HISS gives neutral Cu(Pt) in tetragonal GaCuPt2 (I4/mmm, No. 139) (calculated in a cell of 32 atoms) an average DOS within approximately ±0.4 eV of the Fermi level of 0.189 states/eV per atom.
HSE06 predicts that neutral V(Ag) (site 2 of 4) in tetragonal BiIn2Ag9 (P4/mmm, No. 123) (calculated in a cell of 24 atoms) has an average DOS within approximately ±0.4 eV of the Fermi level of 0.265 states/eV per atom.
AK13 predicts that Si(N) (next to 2 Ga and 2 In) in orthorhombic Ga4InN5 (Imm2, No. 44) (site fraction 1/15) has a net spin magnetic moment per cell of 0.990 μB and a maximum spin magnetic moment on a single atom of 0.242 μB.
r2SCAN predicts that YbMgGe (Pnma) has an average DOS within approximately ±0.4 eV of the Fermi level of 4.851 states/eV per atom.
TASK gives monoclinic Ga4Zn2Y3 (C2/m, No. 12) an average DOS within approximately ±0.4 eV of the Fermi level of 0.381 states/eV per atom.
PBEsol predicts that B(C) (site 1 of 3) in hexagonal AlW2Ti2C3 (P6_3mc, No. 186) (B doping level: 4.17%) has an average DOS within approximately ±0.4 eV of the Fermi level of 0.269 states/eV per atom.
HSE06 predicts that orthorhombic Mo14VHf (Cmmm, No. 65) has an average DOS within approximately ±0.4 eV of the Fermi level of 0.428 states/eV per atom.
PBEsol predicts that tetragonal Sn2Co4YGe4 (I-42m, No. 121) has an elastic stiffness constant C33 of 241.5 GPa, an elastic stiffness constant C44 of 72.49 GPa, a Poisson's ratio (Hill) of 0.285, a polycrystalline longitudinal sound velocity of 5.316 km s⁻¹, a transverse acoustic velocity vT in polycrystalline form of 2.914 km s⁻¹ and a Debye temperature ΘD from the average sound velocity of 383.9 K.
vdW-DF-cx gives monoclinic Fe3V2S4 (Cm, No. 8) a net magnetization of 0.40 μ_B/atom.
vdW-DF-cx predicts that the (010) surface of Ir5Pt (Cmmm) (17.3 Å film) has a work function Φ of 5.28 eV.
r2SCAN predicts that a neutral La vacancy in BaMgLa2O5 (Immm) (45-atom cell) has a mean outward displacement of first-shell atoms from the defect site of 0.249 Å and a largest host-atom relaxation distance of 0.359 Å.
PBEsol gives triclinic IrPd3Ca6Sr4 (P1, No. 1) a heat of formation of -0.37 eV/atom.
SevenNet-0 (machine-learned potential) gives neutral v(Co) in rhombohedral CoV3Hf2 (R-3m, No. 166) (24-atom supercell, referenced to the pure elements) a defect formation energy of 2.55 eV.
PBEsol gives a monoclinic InAu8(100) slab (C2/m, No. 12) (slab thickness = 17.2 Å) a γ_surf of 1.09 J m⁻².
r²SCAN+SOC gives tetragonal Pt2RhTi3 (P4/mmm, No. 123) an average DOS within approximately ±0.2 eV of the Fermi level of 1.073 states/eV per atom.
PBEsol gives S(Te) in trigonal Ag2KFrTe2 (P-3m1, No. 164) (site fraction 1/8) a computed largest spacing between adjacent energy levels near the Fermi level of 0.266 eV and a computed E_LUMO − E_HOMO of 0.266 eV.